Calculated properties

| compound | symmetry | case | method | remark | result |
|---|---|---|---|---|---|
| Ag2CdSiTe2Se2 | Fmm2, No. 42 | holes | r2SCAN + spin-orbit coupling | The undoped crystal's own electrons and holes change the coefficient by 10 μV/K or more up to 10¹⁸ per cm³ at 600 K and up to 10¹⁹ at 900 K, and the second set's often at heavier doping and lower temperature too. Those values, of which some even have their sign reversed, hang on the gap, and on giving electrons and holes the same relaxation time. r2SCAN usually makes a gap too narrow. HSE06 gives these bands a gap of 0.91 eV | thermopower S with 1e+18 carriers/cm³ at 300 K 509 uV/K; thermopower S with 1e+19 carriers/cm³ at 300 K 317 uV/K; thermopower S with 1e+20 carriers/cm³ at 300 K 160 uV/K; thermopower S with 1e+21 carriers/cm³ at 300 K 54 uV/K |
| CsHgBr3 | P3121 | - | r2SCAN meta-GGA | signs depend on the cell's orientation | nonlinear optical coefficient d11 0.01 pm/V |
| Rb2Ge2S5 | C2/c, No. 15 | - | r2SCAN+rVV10 | - | rms atomic displacement of rubidium per Cartesian direction at 0 K 0.059 Å; rms atomic displacement of germanium per Cartesian direction at 0 K 0.046 Å; rms atomic displacement of sulfur per Cartesian direction at 0 K 0.062 Å |
| YRhAl | Pnma | - | r2SCAN meta-GGA | - | ρ (I ∥ a) at 300 K 40 μΩ cm; ρ (I ∥ b) at 300 K 29 μΩ cm; c-axis resistivity at 300 K 140 μΩ cm |
| Zr4Pd2N | Fd-3m | - | r2SCAN meta-GGA | - | plasma frequency ω_p 2.1 eV; r.m.s. band velocity at the Fermi level 0.21 ×10⁶ m/s; N_↑(E_F) + N_↓(E_F) 0.63 per eV per atom; electron–phonon coupling constant λ 0.55; λ_tr 0.55; λ_tr-weighted median phonon energy 12 meV |
| Be3P2 | P4_2/nmc, No. 137 | - | r2SCAN meta-GGA | - | vibrational Helmholtz energy A_vib at 50 K 70 meV per atom; vibrational Helmholtz energy A_vib at 100 K 69 meV per atom; vibrational Helmholtz energy A_vib at 200 K 63 meV per atom; vibrational Helmholtz energy A_vib at 298 K 50 meV per atom; vibrational Helmholtz energy A_vib at 600 K -26 meV per atom; vibrational Helmholtz energy A_vib at 1000 K -181 meV per atom |
| low-temperature 4H-SrMnO3 | - | 600 K | r2SCAN+U | - | third- to second-order force ratio F_3/F_2 in percent at classical thermal displacements 20; percentage contribution of four-phonon processes to the scattering of heat-carrying phonons 21; wave-like tunneling share of κ_L in percent 40 |
| CdVO3 | Pnma | - | r2SCAN+U and HSE06 | - | high-frequency relative permittivity 4.03; ε_ion 5.48; optical refractive index 2.01; birefringence 0.032; sub-bandgap reflectance 0.112; electronic contribution to the polarizability 8.05 Å³ per formula unit |